With PBE+D3(BJ), we obtain for a sheet of Hg6Si2O7 (C2/m) (2 layers) a mean NN distance of 1.842 Å, a thickness between the outermost atoms of 7.119 Å and a mean layer spacing of 3.709 Å. Calculations on a sheet of SiTe2 (No. 164) (number of layers: 1) with PBE+D3(BJ) yield a mean NN distance of 2.710 Å, a thickness between the outermost atoms of 3.256 Å and an a of 3.752 Å.